amorphous InGaZnO4 (a-InGaZnO4), Zn atom (bonded to 4 O; to 5 O without the defect; 2.85 Å from the defect) at interstitial H (charge -1; as a hydroxyl; nearest metals In at 2.4 Å, Zn at 2.5 Å, Ga at 2.6 Å, Zn at 2.9 Å and In at 3.0 Å) by HSE06 on r²SCAN geometries (remark: such values missed their lab check; a learned potential made the glass; the structure isn't a minimum in HSE06; it may ionize in a larger cell; metals trap two of the electrons, and in HSE06 such forms are almost never as stable as charge +1) → ⁶⁷Zn C_Q 20.6 MHz
amorphous In-Zn oxide (In:Zn = 1:3), Zn atom (bonded to 4 O at 1.87 to 2.03 Å), defect-free, quenched sample 3 by DFT (r2SCAN) (remark: such values missed their lab check; a learned potential made the glass; the sign means little, as η is near 1) → ⁶⁷Zn C_Q -25.0 MHz, electric-field-gradient (EFG) asymmetry η 0.92